formula & case & method & remark & ¹⁷O quadrupole coupling constant (C_Q) [MHz] & quadrupolar asymmetry parameter η$_Q$ \\
\hline
amorphous InGaZnO$_4$ & O atom (bonded to 3 Ga; 2.86 Å from the defect) at interstitial H (charge +1; as a hydroxyl; nearest metals Ga at 2.4 Å, Ga at 2.7 Å, Zn at 2.7 Å, Ga at 2.8 Å and Ga at 3.2 Å) & DFT-r2SCAN & such values missed their lab check; a learned potential made the glass; includes a lasting rearrangement of the glass & 5.33 & 0.15 \\